| compound | case | functional | remark | reaction barrier with an intermediate as the reference [eV] | TS energy relative to isolated reactants [eV] | backward barrier from a reaction intermediate [eV] | overall barrier height (greatest energy of any state above any preceding one, desorption steps included) [eV] |
|---|---|---|---|---|---|---|---|
| amorphous SiO2 surface with OSiMe3 and OH coverages of 2.1 and 2.1 nm⁻², respectively | etch step (*O)3Si(OSi(CH3)3) + HF(g) + NH3(g) → (*O)3SiF + NH3(g) + Si(CH3)3(OH)(g) (HF replacing OSi(CH3)3, with NH3 as the proton's relay), at the Si atom initially coordinated to four O atoms at 1.59, 1.61, 1.65 and 1.65 Å, breaking the 1.59 Å bond, 1.45 nm² supercell | rev-vdW-DF2//r2SCAN+rVV10 | r2SCAN+rVV10 missed its lab check on barriers; one patch of a glass that a learned potential made; one site of one small amorphous model; the saddle covers only part of the step | 1.13 | -0.59 | 0.67 | 1.78 |